crystal; space group; case; theory; result; lab value
Sr2CoMnO6; I4/mmm; -; r²SCAN+U; "density 5.61 g/cm³; states at Fermi level 0.445 per eV per atom"; -
ordered Mg0.5Cd0.5S; Pmc21, no. 26; -; HSEsol; "calculated least direct gap 3.21 eV; density 3.56 g/cm³; energy above competing phases 27 meV/atom"; -
Cs2MoCl4; P4/mmm; -; HSE; volume 39.9 Å³/atom; -
Rb2RaMgBr6; Fm-3m, no. 225; -; r²SCAN+rVV10; volume 39.0 Å³/atom; -
KCuSe; P63/mmc, no. 194; -; GGA-PBE; net moment 0.00 μB/atom; -
Cs3Au3Bi2; R-3m, no. 166; -; r²SCAN; "density 7.55 g/cm³; energy above competing phases -19 meV/atom; cohesive energy 2.59 eV/atom"; -
CePtSi; Imm2, no. 44; temperature: 1200; PET-OMat; difference between the largest and the smallest expansion along the cell's axes, from 300 K to 1200 K, in dynamics under a universal potential 12.5 10⁻⁶/K; -
Rh2PbBi; P-6m2, no. 187; -; r²SCAN; net moment 0.00 μB/atom; -
Gd2MgCu2; P4/mbm, no. 127; -; r²SCAN; "density 7.02 g/cm³; energy above competing phases -15 meV/atom; cohesive energy 3.70 eV/atom; states at Fermi level 0.75 per eV per atom"; -
LaZnSi; I41md, no. 109; -; r²SCAN; energy of formation -0.71 eV/atom; -
Au3IrI6; P312, no. 149; -; HSE; calculated band gap 2.33 eV; -
KTiBi; P4/nmm, no. 129; -; GGA-PBE; net moment 0.00 μB/atom; -
ZrMnAs; P4/nmm, no. 129; -; r²SCAN; net moment 0.80 μB/atom; -
K2Si4S9; P1, no. 1; compare: mixture; LDA against the same mixture; energy in LDA above the mixture of its competing phases 35 meV per atom; -
PbNbS3; Pma2, no. 28; -; r²SCAN; calculated band gap 0.00 eV; PbNbS3 (tetragonal): band gap = 0 eV (a metal, no gap)
LiNiO2; C2, no. 5; -; r²SCAN+U+rVV10; volume 8.2 Å³/atom; -
AgCrF5; P2/m, no. 10; -; r²SCAN+U; net moment 0.00 μB/atom; -
BaPtCl6; R-3, no. 148; -; GW (G0W0 from HSE06); calculated band gap 4.35 eV; -
Sm2MnFeO6; P21/c, no. 14; -; r²SCAN; "spin polarisation of a current along its best direction 0.0 %; largest altermagnetic splitting 0.00 eV; mean altermagnetic splitting 0.000 eV; lead of the best altermagnetic order over the best other 0.0 meV per magnetic atom"; -
KAuTe; P63/mmc, no. 194; -; r²SCAN; energy of formation -0.78 eV/atom; -
FeSiO3; Pnma, no. 62; -; r²SCAN; "density 5.23 g/cm³; energy above competing phases 290 meV/atom; cohesive energy 5.67 eV/atom"; FeSiO3 (orthoferrosilite, Pbca): density = 3.9 g/cm³ (specific gravity of mineral)
NaRuSn4; I4/mcm, no. 140; -; r²SCAN; "shear modulus 40 GPa; Young's modulus 93 GPa"; -
Ca2ThI6; P3m1, no. 156; -; HSE; calculated band gap 0.79 eV; -
TmFeO3; Pnma, no. 62; -; r²SCAN; energy of formation -2.87 eV/atom; -